{"formula": "reaction Ir(SiH3)(g) + e⁻ → Ir⁺(g) + SiH3(g) + 2e⁻", "xc": "r2SCAN-D4//ωB97X-D3(BJ)", "remark": "not checked against measurements; a ground state's spin is unsure", "thermochemical threshold at 0 K [eV]": 11.98}
{"formula": "gas-phase ion-pair formation e⁻ + Al(vinyl)3 → Al(vinyl)2⁺ + C2H3⁻ + e⁻", "xc": "PBE0-D3(BJ)//ωB97X-D3(BJ)", "remark": "not checked against measurements", "thermochemical threshold at 0 K [eV]": 9.56}